{"compound": "boron nitride", "space_group": "F-43m", "system": "P_N", "method": "DD-RSH-CAM", "r_min(P–B), charge state q = +1 [Å]": 1.77, "off-center distance of the P dopant, charge state +1 [Å]": 0.04, "r_min(P–B), charge state q = 0 [Å]": 1.77, "off-center distance of the P dopant, charge state 0 [Å]": 0.00}